First-principles data

DFT (LDA) gives wurtzite AlN alloyed with Mg and Sn at 4.17% and 4.17% of the cation sites, respectively (unstressed single-domain crystal, disorder represented by a single Al44Mg2Sn2N48 quasirandom cell) (remark: not checked against measurements) an elastic constant C11 of 377 GPa, an elastic constant C12 of 139 GPa, an elastic constant C13 of 111 GPa, an elastic constant C33 of 352 GPa and an elastic constant C44 of 109 GPa.